Simulation summary

We ran r²SCAN+rVV10 on the etch step (*N)2SiF2 + HF(g) + H2O(g) → (*N)SiF3 + *NH + H2O(g) (HF breaking the Si-N back bond, with H2O as the proton's relay; once the site has reacted with 1 HF) on (101̄0)-oriented β-Si₃N₄ covered by NH₂ and NH species at respective areal densities of 4.5 and 4.5 per nm² (in-plane cell area of 1.32 nm²) and found that its Si-F distance at the transition state (a bond that the reaction forms) is 2.43 Å, its O-H distance at the transition state (a bond that the reaction forms) is 1.05 Å, its N-H distance at the transition state (a bond that the reaction forms) is 1.06 Å, its fluorine–hydrogen separation in the transition state for the bond that breaks is 1.37 angstrom, its oxygen–hydrogen separation in the transition state for the bond that breaks is 1.87 angstrom and its silicon–nitrogen separation in the transition state for the bond that breaks is 1.84 angstrom.
When the etch step (*O)3SiF + HF(g) + NH3(g) → (*O)2SiF2 + *OH + NH3(g) (HF breaking the Si-O back bond, with NH3 as the proton's relay) on amorphous SiO₂ with 1.4 × 10¹⁴ free OH groups/cm² (Si site with initial bond lengths Si-F 1.58 Å and Si-O 1.62, 1.64, 1.66 Å, breaking the 1.66 Å bond, 1.45 nm² cell) is calculated with r²SCAN+rVV10 (remark: one patch of a glass that a learned potential made; one site of one small amorphous model; the saddle covers only a later part of the step; the surface is metastable, as it has a lower form), the Si-F distance at the transition state (a bond that the reaction forms) is 1.64 Å, the N-H distance at the transition state (a bond that the reaction forms) is 1.02 Å, the O-H distance at the transition state (a bond that the reaction forms) is 1.50 Å, the fluorine–hydrogen separation in the transition state for the bond that breaks is 2.29 angstrom, the nitrogen–hydrogen separation in the transition state for the bond that breaks is 1.11 angstrom and the silicon–oxygen separation in the transition state for the bond that breaks is 2.05 angstrom.
When the etch step (*C)3SiF + F(g) → (*C)2SiF2 + *C• (F• breaking the Si-C back bond, from the Si side) on 4H-SiC(0001) fully terminated with F, one per surface Si atom (cell area 0.98 nm²) is calculated with r²SCAN+rVV10 (remark: on the hexagonally stacked one of this polytype's two terraces), the interatomic Si-F distance in the activated complex (bond made by the reaction) is 2.50 angstrom, the interatomic Si-C distance in the activated complex (bond cleaved by the reaction) is 1.89 angstrom and the lower bound on the imaginary frequency of the first-order saddle point is 210 cm⁻¹.